Calculated properties

Q: What does DD-r²SCANH give for LiBiS2 [R-3m] (-1.5% biaxial strain in the (0001) plane)?
A: The computed band gap is 2.31 eV.

Q: What does DFT-r2SCAN give for trigonal VTiZr2N4 [P3m1] (keeping the Zr2TiNbN4 lattice)?
A: The nearest-neighbor distance averaged over all atoms is 2.209 Å and the mean distance between the vanadium site and the 6 closest atoms is 2.166 Å.

Task: estimate the PET-OMAD-S (machine-learned potential) result for monoclinic Au6Sb3TeSe2 [Cm].
Answer: speed of sound (shear waves, polycrystal) 1.319 km s⁻¹ and θD from the mean sound velocity 158.3 K

Q: What does DFT-HSE06 give for NaYOsH6 [F-43m] (at 8 GPa)?
A: The computed lowest direct bandgap is 4.309 eV.